We ran r²SCAN+rVV10 with HSE06 band edges on a PbF$_{2}$(110)/InP(110) junction and found that its valence offset (film less substrate) is -2.47 eV and its conduction offset (film less substrate) is 1.58 eV. We ran r²SCAN+rVV10 on IrO$_{2}$(100) on top of cubic La$_{2}$O$_{3}$(110) (remark: this method failed a lab check: work of separation) and found that its work of separation is 1.57 J/m².